{"formula": "Ge (germanium)", "case": "substitutional Pt atom, at the measured lattice, charge -1, spin 1/2, about Cs symmetry, nucleus: Pt with 4 Ge at 2.37 to 2.39 Å, part of the defect and with the most spin", "xc": "r²SCAN on HSE06 geometries", "remark": "transition-metal guests' couplings missed their lab check; sensitive to the k-mesh; rough, as it's sensitive to the k-mesh; the orbital term is left out, and may be large; in a test radical the isotropic part was over 25% off the all-electron value", "axial component (A_∥ − A_iso)/2 of the ¹⁹⁵Pt hyperfine tensor [MHz]": 199}